Calculated properties

Crystal, Symmetry, Case, Theory, Remark, Result
EuMn₂O₅, Pbam, native oxygen interstitial (Oᵢ), r2SCAN meta-GGA, -, single-atom oxygen binding energy in the host -0.67 eV; volume occupied by a single inserted O atom 7.6 Å^3; net cell magnetic moment change ΔM for one added O atom 0.00 Bohr magnetons; magnitude of the relaxation volume of a single O interstitial 7.57 Å^3
Sc₃Zr₅N₈, R3̄m, interstitial oxygen atom (Oᵢ), r2SCAN meta-GGA, -, single-atom oxygen binding energy in the host 0.71 eV; volume occupied by a single inserted O atom 12.0 Å^3; net cell magnetic moment change ΔM for one added O atom 0.00 Bohr magnetons
Y₄C₇, P2₁/c, interstitial oxygen atom (Oᵢ), r2SCAN meta-GGA, -, single-atom oxygen binding energy in the host 2.92 eV; volume occupied by a single inserted O atom 6.2 Å^3; net cell magnetic moment change ΔM for one added O atom 0.00 Bohr magnetons
Zr₅Ge₂Sb₂, Cmcm, interstitial oxygen atom (Oᵢ), r2SCAN meta-GGA, -, single-atom oxygen binding energy in the host 2.31 eV; volume occupied by a single inserted O atom 13.8 Å^3; net cell magnetic moment change ΔM for one added O atom 0.00 Bohr magnetons
scandia, R3̄c, native oxygen interstitial (Oᵢ), r2SCAN meta-GGA, -, single-atom oxygen binding energy in the host -1.31 eV; volume occupied by a single inserted O atom 5.1 Å^3; net cell magnetic moment change ΔM for one added O atom 0.00 Bohr magnetons
Zr₃C₂N, P3̄m1, interstitial oxygen atom (Oᵢ), DFT-LDA, -, single-atom oxygen binding energy in the host 0.71 eV; volume occupied by a single inserted O atom 9.9 Å^3; net cell magnetic moment change ΔM for one added O atom 0.00 Bohr magnetons
GaZr4N3, P63/mmc, interstitial O, r2SCAN meta-GGA, -, single-atom oxygen binding energy in the host 3.23 eV; volume occupied by a single inserted O atom 3.1 Å^3; net cell magnetic moment change ΔM for one added O atom 0.00 Bohr magnetons
TiPtAl, P6₃/mmc, interstitial oxygen atom (Oᵢ), r2SCAN meta-GGA, -, single-atom oxygen binding energy in the host 2.14 eV; volume occupied by a single inserted O atom 13.1 Å^3; net cell magnetic moment change ΔM for one added O atom 4.51 Bohr magnetons
Zr₁₀Si₃Sb₃, P6̄2m, interstitial oxygen atom (Oᵢ), revTPSS, in a cell of 16 atoms, single-atom oxygen binding energy in the host 5.56 eV; volume occupied by a single inserted O atom -4.5 Å^3
HfTi5C4, C2/m, interstitial O, r2SCAN meta-GGA, -, single-atom oxygen binding energy in the host 6.37 eV; volume occupied by a single inserted O atom -1.3 Å^3; net cell magnetic moment change ΔM for one added O atom 0.00 Bohr magnetons
MgPt₅, Cmmm, interstitial oxygen atom (Oᵢ), r2SCAN meta-GGA, -, single-atom oxygen binding energy in the host -0.73 eV; volume occupied by a single inserted O atom 12.3 Å^3; net cell magnetic moment change ΔM for one added O atom 0.00 Bohr magnetons
Ga2BiP, I-42d, interstitial O, r²SCAN+rVV10, -, single-atom oxygen binding energy in the host 1.98 eV; volume occupied by a single inserted O atom 12.7 Å^3; net cell magnetic moment change ΔM for one added O atom 0.00 Bohr magnetons